DFT results

Within DFT (r2SCAN), hexagonal HfZr2 (P6/mmm) is found to have a plasma frequency anisotropy ωp,mid/ωp,max along the principal axes of 0.91, a flat-surface solar absorptance of 41 %, a daylight transmittance at a film thickness of 200 nm of 0.00 %, a quasi-static Q_LSPR (−ε1/ε2) at 555 nm of 0.00, a reflectance R at λ = 555 nm of 55 % and a ΔR between polarizations at 555 nm of 5 points.
Within DFT (r2SCAN), D019 MoRh3 (P63/mmc) is found to have a plasma frequency anisotropy ωp,mid/ωp,max along the principal axes of 0.98, a flat-surface solar absorptance of 32 %, a daylight transmittance at a film thickness of 200 nm of 0.00 %, a quasi-static Q_LSPR (−ε1/ε2) at 555 nm of 0.01, a reflectance R at λ = 555 nm of 68 % and a ΔR between polarizations at 555 nm of 8 points.
Within DFT (r2SCAN), monoclinic Re2SbO6 (C2/c) is found to have a plasma frequency anisotropy ωp,mid/ωp,max along the principal axes of 0.95, a flat-surface solar absorptance of 64 %, a daylight transmittance at a film thickness of 10 nm of 64 %, a quasi-static Q_LSPR (−ε1/ε2) at 633 nm of 0.00, a reflectance R at λ = 633 nm of 26 % and a ΔR between polarizations at 633 nm of 18 points.
Within DFT (r2SCAN), tetragonal Pr5GeSi2 (I4/mcm) is found to have a plasma frequency anisotropy ωp,mid/ωp,max along the principal axes of 1, a flat-surface solar absorptance of 49 %, a daylight transmittance at a film thickness of 10 nm of 30 %, a quasi-static Q_LSPR (−ε1/ε2) at 633 nm of 0.00, a reflectance R at λ = 633 nm of 51 % and a ΔR between polarizations at 633 nm of 0 points.
CrB-type tantalum monoboride was studied in DFT (r2SCAN), where its plasma frequency anisotropy ωp,mid/ωp,max along the principal axes equals 1, its flat-surface solar absorptance equals 42 %, its daylight transmittance at a film thickness of 10 nm equals 23.6 %, its quasi-static Q_LSPR (−ε1/ε2) at 555 nm equals 0.04, its reflectance R at λ = 555 nm equals 54 % and its ΔR between polarizations at 555 nm equals 2 points.
Sm3Hg8 (R-3m) was studied in r2SCAN+rVV10, where its plasma frequency anisotropy ωp,mid/ωp,max along the principal axes equals 1, its flat-surface solar absorptance equals 36 %, its daylight transmittance at a film thickness of 10 nm equals 20 %, its quasi-static Q_LSPR (−ε1/ε2) at 633 nm equals 0.27, its reflectance R at λ = 633 nm equals 62 % and its ΔR between polarizations at 633 nm equals 6 points.
Li2Ca2Cu15 (R-3m) was studied in DFT (r2SCAN), where its plasma frequency anisotropy ωp,mid/ωp,max along the principal axes equals 0.84, its flat-surface solar absorptance equals 25 %, its daylight transmittance at a film thickness of 200 nm equals 0.00 %, its quasi-static Q_LSPR (−ε1/ε2) at 555 nm equals 0.83, its reflectance R at λ = 555 nm equals 63 % and its ΔR between polarizations at 555 nm equals 5 points.
Within r2SCAN+rVV10, HgSn2As2 (R-3m) is found to have a plasma frequency anisotropy ωp,mid/ωp,max along the principal axes of 1, a flat-surface solar absorptance of 41 %, a daylight transmittance at a film thickness of 10 nm of 12 %, a quasi-static Q_LSPR (−ε1/ε2) at 633 nm of 0.00, a reflectance R at λ = 633 nm of 50 % and a ΔR between polarizations at 633 nm of 1 points.
Within DFT (r2SCAN), Hf6Cu7Zn16 (Fm-3m) is found to have a plasma frequency anisotropy ωp,mid/ωp,max along the principal axes of 1, a flat-surface solar absorptance of 37 %, a daylight transmittance at a film thickness of 10 nm of 23.4 %, a quasi-static Q_LSPR (−ε1/ε2) at 555 nm of 0.13, a reflectance R at λ = 555 nm of 54 % and a ΔR between polarizations at 555 nm of 0 points.
hexagonal Li2Ni12P7 (P-6) was studied in r2SCAN+rVV10, where its plasma frequency anisotropy ωp,mid/ωp,max along the principal axes equals 0.67, its flat-surface solar absorptance equals 42 %, its daylight transmittance at a film thickness of 10 nm equals 28 %, its quasi-static Q_LSPR (−ε1/ε2) at 633 nm equals 0.11, its reflectance R at λ = 633 nm equals 54 % and its ΔR between polarizations at 633 nm equals 12 points.
Within DFT (r2SCAN), orthorhombic Mg5FeRh6 (Immm) is found to have a plasma frequency anisotropy ωp,mid/ωp,max along the principal axes of 0.92, a flat-surface solar absorptance of 34 %, a daylight transmittance at a film thickness of 200 nm of 0.00 %, a quasi-static Q_LSPR (−ε1/ε2) at 555 nm of 0.32, a reflectance R at λ = 555 nm of 58 % and a ΔR between polarizations at 555 nm of 1 points.
Within r2SCAN+rVV10, rhombohedral Sc3S2 (R-3m) is found to have a plasma frequency anisotropy ωp,mid/ωp,max along the principal axes of 0.93, a flat-surface solar absorptance of 45 %, a daylight transmittance at a film thickness of 10 nm of 48 %, a quasi-static Q_LSPR (−ε1/ε2) at 633 nm of 0.59, a reflectance R at λ = 633 nm of 59 % and a ΔR between polarizations at 633 nm of 5 points.